Formula; Symmetry; System; Method; Result
cubic perovskite BaNbO3; Pm-3m; -; r2SCAN; mean density of states in a window of roughly ±0.4 eV centred on EF 0.251 states/eV per atom
MnPd₅S; P4/mmm; Co_{Mn} defect, substituted fraction x = 1/4; r2SCAN; "mean density of states in a window of roughly ±0.4 eV centred on EF 0.409 states/eV per atom; spin polarization ratio near the Fermi energy 4.33 %; total magnetization of the cell 18.09 Bohr magnetons; largest atomic spin magnetic moment 4.411 Bohr magnetons"